First-principles data

Crystal, Space group, Theory, Formation energy per atom [eV/atom]
Bi17Sc6GaO36, P1, r²SCANh, -1.9
CuIn5Te8, C2, r²SCAN+rVV10, -0.4